Computed values

According to PET-OMat-S (machine-learned potential), Cu2NiZn3 [No. 123] has a shear modulus (VRH average) of 43.64 GPa, a VRH Young's modulus of 116.9 GPa, a C11 of 175.3 GPa, a C12 of 77.80 GPa, a C13 of 111.9 GPa and a C33 of 136.8 GPa.
According to PET-OMAD-S (machine-learned potential), Ag3Au2La4 [No. 164] has a shear modulus (VRH average) of 15.07 GPa, a VRH Young's modulus of 41.96 GPa, a C11 of 99.65 GPa, a C12 of 72.36 GPa, a C13 of 43.37 GPa and a C33 of 80.65 GPa.
According to PET-OMat-S (machine-learned potential), Mg4Se5Sn [No. 44] has a shear modulus (VRH average) of 5.74 GPa, a VRH Young's modulus of 16.44 GPa, a largest normal-mode wavenumber at the simulation cell's Brillouin-zone center of 295.2 1/cm, a Poisson's ratio ν_H in the Hill approximation of 0.432, a longitudinal sound speed in the polycrystalline material of 3.695 km/s and a transverse wave speed c_T in a polycrystalline solid of 1.282 km/s.
According to PET-OMat-S (machine-learned potential), CaCoGe2Pd [No. 119] has a shear modulus (VRH average) of 35.10 GPa, a VRH Young's modulus of 92.30 GPa, a C11 of 125.8 GPa, a C12 of 41.40 GPa, a C13 of 71.37 GPa and a C33 of 140.5 GPa.
According to MACE-MPA-0 (machine-learned potential), Mn3PtNi4 [Cmmm] has a shear modulus (VRH average) of 72.10 GPa, a VRH Young's modulus of 186.9 GPa, a Poisson's ratio ν_H in the Hill approximation of 0.296, a longitudinal sound speed in the polycrystalline material of 5.043 km/s, a transverse wave speed c_T in a polycrystalline solid of 2.716 km/s and a Debye temperature (elastic) of 387.6 K.
According to SevenNet-l3i5 (machine-learned potential), Sc6Se5Si [No. 12] has a shear modulus (VRH average) of 39.33 GPa, a VRH Young's modulus of 102.6 GPa, a Poisson's ratio ν_H in the Hill approximation of 0.304, a longitudinal sound speed in the polycrystalline material of 5.462 km/s, a transverse wave speed c_T in a polycrystalline solid of 2.900 km/s and a Debye temperature (elastic) of 352.6 K.
At the PET-OMat-S (machine-learned potential) level, Ga6InNP3Sb3 [No. 8] shows a shear modulus (VRH average) of 33.21 GPa, a VRH Young's modulus of 83.49 GPa, a largest normal-mode wavenumber at the simulation cell's Brillouin-zone center of 506.9 1/cm, a Poisson's ratio ν_H in the Hill approximation of 0.257, a longitudinal sound speed in the polycrystalline material of 4.461 km/s and a transverse wave speed c_T in a polycrystalline solid of 2.551 km/s.
At the MACE-MPA-0 (machine-learned potential) level, MnPt2Ni9 [P-3m1] shows a shear modulus (VRH average) of 93.32 GPa, a VRH Young's modulus of 243.1 GPa, a C11 of 358.7 GPa, a C12 of 147.5 GPa, a C13 of 118.6 GPa and a C33 of 357.6 GPa.
According to SevenNet-0 (machine-learned potential), CaHfNi2 [P4/mmm] has a shear modulus (VRH average) of 25.12 GPa, a VRH Young's modulus of 67.35 GPa, a C11 of 121.4 GPa, a C12 of 60.18 GPa, a C13 of 47.00 GPa and a C33 of 92.54 GPa.
At the PET-OMat-S (machine-learned potential) level, Ba3Hf2P6Zr [No. 12] shows a shear modulus (VRH average) of 44.26 GPa, a VRH Young's modulus of 110.5 GPa, a largest normal-mode wavenumber at the simulation cell's Brillouin-zone center of 310.6 1/cm, an alloy formation enthalpy from the R-3m parent compounds BaZrP2 and BaHfP2 of 0.196 meV/atom, a Poisson's ratio ν_H in the Hill approximation of 0.248 and a longitudinal sound speed in the polycrystalline material of 4.763 km/s.
According to PET-OMAD-S (machine-learned potential), IS4Ti2Y [No. 123] has a shear modulus (VRH average) of 27.64 GPa, a VRH Young's modulus of 71.95 GPa, a C11 of 160.6 GPa, a C12 of 59.99 GPa, a C13 of 17.93 GPa and a C33 of 79.64 GPa.
According to SevenNet-0 (machine-learned potential), Al5Mn2V [No. 139] (remark: doubtful: it relaxed to a cell whose proportions differ from the given one's by over 8%) has a shear modulus (VRH average) of 26.21 GPa, a VRH Young's modulus of 73.18 GPa, a C11 of 147.9 GPa, a C12 of 88.91 GPa, a C13 of 113.6 GPa and a C33 of 126.3 GPa.
At the EAM (force field) level, AlCo2Mo [No. 123] (remark: doubtful: it relaxed to a cell whose proportions differ from the given one's by over 8%) shows a shear modulus (VRH average) of 37.34 GPa, a VRH Young's modulus of 100.5 GPa, a C11 of 148.0 GPa, a C12 of 93.30 GPa, a C13 of 101.2 GPa and a C33 of 107.7 GPa.
At the PET-MAD-S 1.6 (machine-learned potential) level, Au4BiIn [No. 63] shows a shear modulus (VRH average) of 17.25 GPa, a VRH Young's modulus of 48.72 GPa and a Poisson's ratio ν_H in the Hill approximation of 0.412.
According to rVV10, Pt2S6SeTeTi2 [No. 1] has a shear modulus (VRH average) of 22.76 GPa, a VRH Young's modulus of 57.73 GPa, a largest normal-mode wavenumber at the simulation cell's Brillouin-zone center of 391.5 1/cm, an alloy formation enthalpy from the Cm parent compounds TiPtS3Se and TiPtS3Te of 0.079 meV/atom and a Poisson's ratio ν_H in the Hill approximation of 0.268.
At the PET-OMat-S (machine-learned potential) level, B2CoFe [No. 14] shows a shear modulus (VRH average) of 146.5 GPa, a VRH Young's modulus of 374.9 GPa, a largest normal-mode wavenumber at the simulation cell's Brillouin-zone center of 710.5 1/cm, a Poisson's ratio ν_H in the Hill approximation of 0.279, a longitudinal sound speed in the polycrystalline material of 8.136 km/s and a transverse wave speed c_T in a polycrystalline solid of 4.502 km/s.
At the PET-OMAD-S (machine-learned potential) level, V6Au [R-3] shows a shear modulus (VRH average) of 44.98 GPa, a VRH Young's modulus of 124.5 GPa, a C11 of 241.7 GPa, a C12 of 154.4 GPa, a C13 of 145.9 GPa and a C33 of 243.3 GPa.
At the SevenNet-l3i5+D3(BJ) (machine-learned potential) level, Rb2NaZrOF5 [I4mm] shows a shear modulus (VRH average) of 21.77 GPa, a VRH Young's modulus of 55.10 GPa, a C11 of 66.84 GPa, a C12 of 29.58 GPa, a C13 of 23.90 GPa and a C33 of 64.19 GPa.
At the N12 level, BaGe4Sb4Sr [No. 10] shows a shear modulus (VRH average) of 25.46 GPa, a VRH Young's modulus of 62.62 GPa, a largest normal-mode wavenumber at the simulation cell's Brillouin-zone center of 172.4 1/cm, a Poisson's ratio ν_H in the Hill approximation of 0.230, a longitudinal sound speed in the polycrystalline material of 3.508 km/s and a transverse wave speed c_T in a polycrystalline solid of 2.078 km/s.
According to BEEF-vdW, Fe5GeRuSi2Ti3 [No. 8] has a shear modulus (VRH average) of 136.1 GPa, a VRH Young's modulus of 339.1 GPa, a largest normal-mode wavenumber at the simulation cell's Brillouin-zone center of 383.1 1/cm, an alloy formation enthalpy from the Imm2 parent compounds Ti3Fe5RuSi3 and Ti3Fe5RuGe3 of 0.444 meV/atom, a Poisson's ratio ν_H in the Hill approximation of 0.246 and a longitudinal sound speed in the polycrystalline material of 7.356 km/s.
According to PET-OMAD-S (machine-learned potential), Ba3Cd3Ga6Li2Zn [No. 5] has a shear modulus (VRH average) of 17.46 GPa, a VRH Young's modulus of 45.27 GPa, a largest normal-mode wavenumber at the simulation cell's Brillouin-zone center of 328.2 1/cm, an alloy formation enthalpy from the Imm2 parent compounds BaZnCdGa2 and BaLiCdGa2 of -0.704 meV/atom, a Poisson's ratio ν_H in the Hill approximation of 0.296 and a longitudinal sound speed in the polycrystalline material of 3.194 km/s.
At the LDA level, SnS2 [P42/nmc] shows a shear modulus (VRH average) of 17.37 GPa, a VRH Young's modulus of 45.09 GPa, a C11 of 111.9 GPa, a C12 of 10.56 GPa, a C13 of 24.88 GPa and a C33 of 34.04 GPa.
At the MACE-MPA-0 (machine-learned potential) level, Hf5NbRh4 [No. 123] shows a shear modulus (VRH average) of 44.30 GPa, a VRH Young's modulus of 121.9 GPa, a C11 of 223.1 GPa, a C12 of 150.6 GPa, a C13 of 133.8 GPa and a C33 of 198.0 GPa.
At the PET-OMat-S (machine-learned potential) level, Al4Co2Ni3Ti [No. 99] shows a shear modulus (VRH average) of 68.34 GPa, a VRH Young's modulus of 179.8 GPa, a C11 of 204.1 GPa, a C12 of 141.8 GPa, a C13 of 138.9 GPa and a C33 of 217.5 GPa.
At the EAM (force field) level, Pd8Ta [No. 139] shows a shear modulus (VRH average) of 33.01 GPa, a VRH Young's modulus of 93.00 GPa, a C11 of 227.4 GPa, a C12 of 108.0 GPa, a C13 of 168.5 GPa and a C33 of 195.6 GPa.
According to HSE, CsPdRbSe2 [No. 12] has a shear modulus (VRH average) of 12.09 GPa, a VRH Young's modulus of 31.62 GPa, an alloy formation enthalpy from the Immm parent compounds Rb2PdSe2 and Cs2PdSe2 of 5.509 meV/atom, a Poisson's ratio ν_H in the Hill approximation of 0.307, a longitudinal sound speed in the polycrystalline material of 2.920 km/s and a transverse wave speed c_T in a polycrystalline solid of 1.540 km/s.
According to GGA-PBEsol, As3BiF4Sr4Zn4 [No. 107] has a shear modulus (VRH average) of 26.60 GPa, a VRH Young's modulus of 68.70 GPa, a largest normal-mode wavenumber at the simulation cell's Brillouin-zone center of 312.9 1/cm, an alloy formation enthalpy from the P4/nmm parent compounds SrZnBiF and SrZnAsF of 13.70 meV/atom, a Poisson's ratio ν_H in the Hill approximation of 0.291 and a longitudinal sound speed in the polycrystalline material of 3.897 km/s.
At the PET-OMat-S (machine-learned potential) level, AsCdIMg3Se2 [No. 1] shows a shear modulus (VRH average) of 13.78 GPa, a VRH Young's modulus of 36.54 GPa, a largest normal-mode wavenumber at the simulation cell's Brillouin-zone center of 300.2 1/cm, an alloy formation enthalpy from the I-4 parent compounds Cd4AsSe2I and Mg4AsSe2I of -6.196 meV/atom, a Poisson's ratio ν_H in the Hill approximation of 0.326 and a longitudinal sound speed in the polycrystalline material of 3.771 km/s.
At the PET-OMat-S+D3(BJ) (machine-learned potential) level, MgGeSbAs [I212121] shows a shear modulus (VRH average) of 19.36 GPa, a VRH Young's modulus of 51.21 GPa, a largest normal-mode wavenumber at the simulation cell's Brillouin-zone center of 283.0 1/cm, an alloy formation enthalpy from the I-42d parent compounds MgGeAs2 and MgGeSb2 of 16.71 meV/atom, a Poisson's ratio ν_H in the Hill approximation of 0.322 and a longitudinal sound speed in the polycrystalline material of 4.091 km/s.
According to SevenNet-0 (machine-learned potential), Mg6Sc6Zr2Ti [Fmmm] has a shear modulus (VRH average) of 13.40 GPa, a VRH Young's modulus of 37.37 GPa, a largest normal-mode wavenumber at the simulation cell's Brillouin-zone center of 219.4 1/cm, a Poisson's ratio ν_H in the Hill approximation of 0.394, a longitudinal sound speed in the polycrystalline material of 4.980 km/s and a transverse wave speed c_T in a polycrystalline solid of 2.082 km/s.
At the MACE-MPA-0 (machine-learned potential) level, AgCa2GaN [No. 11] shows a shear modulus (VRH average) of 21.21 GPa, a VRH Young's modulus of 54.53 GPa, a Poisson's ratio ν_H in the Hill approximation of 0.286, a longitudinal sound speed in the polycrystalline material of 3.970 km/s, a transverse wave speed c_T in a polycrystalline solid of 2.175 km/s and a Debye temperature (elastic) of 265.4 K.
At the PET-OMat-S (machine-learned potential) level, FeNiB [Ima2] shows a shear modulus (VRH average) of 95.09 GPa, a VRH Young's modulus of 251.8 GPa, a largest normal-mode wavenumber at the simulation cell's Brillouin-zone center of 503.1 1/cm, a Poisson's ratio ν_H in the Hill approximation of 0.324, a longitudinal sound speed in the polycrystalline material of 6.855 km/s and a transverse wave speed c_T in a polycrystalline solid of 3.495 km/s.